DFT results

Formula & Case & Functional & Remark & E(+2/+1) − E$_V$, with E$_V$ of amorphous InGaZnO$_4$ [eV] \\
\hline
Fe_Ga accompanied by added H near the interface of an a-SiO$_2$ layer on a-InGaZnO$_4$ (model #2) & 4.1 Å into the a-InGaZnO$_4$ from interface 1 & r2SCAN & one site in one model; the glass itself may hold the carrier; an unsure charge correction; the same calculation in HSE06 missed its lab check & 0.71 \\